TASK gives an O vacancy near the interface of amorphous ZrO2 on amorphous Al2O3 (0.1 Å into the amorphous Al2O3 from interface 1) (remark: one site in one model; the same calculation in HSE06 missed its lab check) a Fermi level above the amorphous ZrO<sub>2</sub> VBM at which charge states 0 and -1 have equal formation energy of 4.33 eV.